First-principles data

Within PBEsol ΔSCF on HSE06 geometries, an O atom (bonded to 3 Al at 1.83 to 2.06 Å and 1 Sn at 2.18 Å; bonded to the added Sn; 2.0 Å into the amorphous Al2O3 from the interface) at Sn on Ga's site with added H (charge +2; 0.6 Å into the amorphous InGa3Zn2O8 from the interface) in a stack of non-crystalline Al₂O₃ layer over a non-crystalline InGa₃Zn₂O₈ underlayer (remark: atoms' shifts narrowly missed their lab check; one small model of the interface; includes a wider rearrangement of the stack; an unsure alignment) is found to have a ΔBE (O 1s, same atom, with defect minus without) of 0.64 eV, an initial-state contribution to the O 1s core-level shift relative to the same atom without the defect of 1.13 eV and a screening part of the defect-induced O 1s core-level shift (same atom, with vs. without the defect) of -0.49 eV.

An O atom (bonded to 3 Al at 1.75 to 1.84 Å; 3.0 Å from the defect's centre; 2.8 Å into the amorphous Al2O3 from the interface) at an O vacancy with 2 N in place of 2 O beside it (charge +6; 0.1 Å into the amorphous Al2O3 from the interface) in a stack of non-crystalline Al₂O₃ layer over a non-crystalline InGaZnO₄ underlayer was studied in r2SCAN ΔSCF on HSE06 geometries (remark: atoms' shifts narrowly missed their lab check; one small model of the interface; includes a wider rearrangement of the stack; an unsure alignment; atoms move off their sites), where its ΔBE (O 1s, same atom, with defect minus without) equals 2.26 eV.